Calculated properties

* Mn2HfTeO8 (Cmmm), spins ferromagnetic: PBEsol+SOC net magnetic moment μ 0.50 Bohr magnetons per atom